DFT results

alpha-Al2O3 (space group R-3c), Zn on Al's site next to Zr on Al's site, in its lowest form at each charge by HSE06 (remark: not checked against measurements) => relaxation volume (charge +1, Fermi level at the valence band top) 16.2 Å³, relaxation volume (charge +1, Fermi level at the conduction band bottom) 24.4 Å³
m-HfO$_{2}$, scandium–fluorine complex (ScHf–FO), lowest-energy configuration for each charge state by HSE06 (remark: not checked against measurements) => relaxation volume (charge 0) 0.1 Å³, slope of the formation energy with tensile biaxial strain in the (001) plane (charge 0) 3 meV/%, slope of the formation energy with tensile strain under uniaxial stress along [100] (charge 0) -9 meV/%